- Sr2WO4 (space group Fmmm): AM05 atomic volume 14.1 Å³ per atom